## V₉Ti₃MgO₁₆(112̄6) slab [R3̄m]
r²SCAN+U results
E_surf: 1.65 J/m2